crystal; symmetry; system; method; remark; result
Ta; Im-3m; Li diffusing by the vacancy mechanism, occupying the Ta lattice site, associated with a missing Ta atom; optB86b-vdW on r²SCAN geometries; the same calculation in r2SCAN missed its lab check on differences between solutes; "intrinsic diffusion activation energy (equilibrium vacancies) 3.76 eV; activation energy of diffusion at a fixed vacancy concentration 0.57 eV"
SiBr3CH3* → SiBr2CH3* + Br* on Si-terminated HfSi(210) (b < c < a); -; -; optB88-vdW//rev-vdW-DF2; "the same calculation in rev-vdW-DF2 missed its lab check; the saddle is mainly another motion than the bond's breaking"; "energy barrier for the surface reaction from the adsorbed initial state 0.19 eV; energy of the activated complex relative to the reactant in the gas phase -0.79 eV"
fluorinated monoclinic ZrO2(-111), with 18.0 F per nm²; -; "reaction Zr* + 4 F* + 3 SiCl4(g) → Zr vacancy + ZrFCl3(g) + 3 SiFCl3(g) at a top Zr atom (originally bonded to 6 F; already out on the surface, 6.4 Å from its lattice site), in a rebuilt form of the surface, 1.33 nm² cell"; r²SCAN+rVV10; "this method missed its lab check on which materials etch; the surface has many rebuilt forms, and lower ones may exist; the surface is metastable, as it has a lower form"; energy of the overall reaction per atom removed 1.49 eV
gas-phase oxidative addition of Si2H6 to RhCl3 to form Rh(SiH3)2Cl3; -; -; transition-state theory with Eckart tunneling on ωB97M-V//ωB97X-D3(BJ); "this method missed its lab check on rates; in ωB97M-V at 300 °C it's limited by collisions, so only an upper bound; a ground state's spin is unsure; one step's saddle wasn't found in DFT; needs a change of spin, so may be far slower; overstated, as the saddle lies below the reactants; may be far slower at low pressure; a path in another spin may be far faster"; "base-10 logarithm of the bimolecular rate constant in cm³ molecule⁻¹ s⁻¹ for the triplet path at 100 °C in the high-pressure limit -9.5; base-10 logarithm of the bimolecular rate constant in cm³ molecule⁻¹ s⁻¹ for the triplet path at 200 °C in the high-pressure limit -9.4; base-10 logarithm of the bimolecular rate constant in cm³ molecule⁻¹ s⁻¹ for the triplet path at 300 °C in the high-pressure limit -9.4; base-10 logarithm of the bimolecular rate constant in cm³ molecule⁻¹ s⁻¹ for the triplet path at 400 °C in the high-pressure limit -9.5"
mono-Br-terminated Si(100)-(2×1) (one Br bonded to each dimer atom); -; "etch step (*Si)2SiBr2 + Cl(g) → (*Si)SiBr2Cl + *Si• (Cl• breaking the Si-Si back bond; once the site has reacted with 1 Br2), surface area of 1.18 nm² per cell"; r²SCAN+rVV10; "includes the strain of a crowded layer; its electronic state is in doubt; one ligand starts as a bridge to another atom; other bonds change too; without the halogen atom's spin-orbit coupling"; ZPE(TS) − ZPE(separated reactants) 0.00 eV
amorphous InGaZnO4 bearing 6.9 OH groups per square nanometer; -; "C atom (in C8H20N2OTa; bonded to 3 H and C; one of 5 alike) of the adsorbed product of the step O-Ta(NtBu)(NEt2)2* + H2O → O-Ta(NtBu)(NEt2)(OH)* + HNEt2 (earlier: Ta(NtBu)(NEt2)3 binds at O-H and loses NEt2 as HNEt2), adsorbate coverage of 0.86 per nm²"; r²SCAN on r²SCAN+rVV10 geometries; "one small patch, and a learned potential made the glass; the surface is metastable, as it has a lower form; the product may have lower forms"; "Bader effective charge of carbon in the ground state 0.09 e; q_Bader(C) with the core hole (hole charge included) -1.06 e; Bader electrons gained by the adsorbate upon core-hole creation (overestimates the charge transfer) 0.13; spread of the C 1s initial-state shifts across like atoms (highest minus lowest) 0.07 eV"
conversion of [WO3(H3SiO4)]⁻ and H4SiO4 into [WO2(H3SiO4)2(OH)]⁻ in water; -; ligand, in any protonation state: silicate; r²SCAN-D4/SMD//B3LYP-D4 with no outer waters; not checked against measurements, and ωB97M-V/SMD's mean absolute error on binding constants is 9.3 log units; common logarithm of the reaction equilibrium constant at 25 °C 0.3
amorphous In-Ga oxide (In:Ga = 3:1); -; Ga atom (bonded to 4 O at 1.80 to 1.93 Å), defect-free, quenched sample 5; HSE06 on r²SCAN geometries; "such values missed their lab check; a learned potential made the glass"; ⁷¹Ga C_Q 25.2 MHz